First-principles data

HSE06 predicts that tetragonal ordered Sn₀.₅Ge₀.₅Se [P4/mmm, #123] (remark: doubtful: it includes the strain energy of another functional's geometry) has an energy relative to the composition-weighted average of SnSe and GeSe in their Fm3̄m forms of -5.279 meV per atom.
r2SCAN+rVV10 predicts that SnGe3Se4 [Pm-3m] (remark: doubtful: the cell and its end members may not have kept one structure) has an energy relative to the composition-weighted average of SnSe and GeSe in their Fm3̄m forms of 26.64 meV per atom.